Calculated properties

1. K₂PuSe₃ (C2/m): r²SCAN+rVV10 electrons per atom (filled shells, K 3p) 6.0, band centre from the valence band top (filled shells, K 3p) -13.08 eV, electrons per atom (filled shells, Pu 6d) 2.4, electrons per atom (filled shells, Pu 5f) 5.1, band centre from the valence band top (filled shells, Pu 5f) -1.22 eV, electrons per atom (filled shells, Se 4p) 4.7